Simulation summary

Within r²SCAN ΔSCF on HSE06+D3(BJ) geometries, a W atom (bonded to 1 H at 2.03 Å and 5 Se at 2.49 to 2.53 Å; bonded to the added H; 3.1 Å into the monolayer WSe2 from the other interface) at a Se vacancy with added 2 H (charge +2; 1.3 Å into the monolayer WSe2 from the interface) in a stack of a-HfO<sub>2</sub>/1L-WSe<sub>2</sub> heterostructure (remark: atoms' shifts narrowly missed their lab check; one small model of the interface) is found to have a W 4f core-level shift relative to the same atom in the defect-free structure of 0.63 eV. Within LAK ΔSCF on r²SCAN geometries, a W atom (bonded to 1 N at 2.08 Å, 1 O at 2.37 Å and 6 W at 2.65 to 3.23 Å; bonded to the added N; in the electrode's outer plane) at N on O's site (1.3 Å outside the electrode's outer plane) in a stack of W(110)–amorphous HfO<sub>2</sub>–W(110) junction with O added at an areal density of 6.2 nm⁻² (remark: atoms' shifts narrowly missed their lab check; one small model of the interface; the stack has a lower, rebuilt form) is found to have a W 4f core-level shift relative to the same atom in the defect-free structure of -0.01 eV.